{"compound": "SnAg3Te3", "space_group": "R-3", "system": "(2-1-13) surface", "method": "r²SCAN", "surface energy [J/m²]": 0.2}
{"compound": "CuZr5Sb3", "space_group": "P63/mcm", "system": "(10-10) surface", "method": "r2SCAN+rVV10", "surface energy [J/m²]": 1.5}
{"compound": "Mo4TbNa5O16", "space_group": "I41/a", "system": "(211) surface", "method": "r²SCAN", "surface energy [J/m²]": 0.5}
{"compound": "Pt2CaGe2", "space_group": "P4/nmm", "system": "(201) surface", "method": "r²SCAN", "surface energy [J/m²]": 0.9}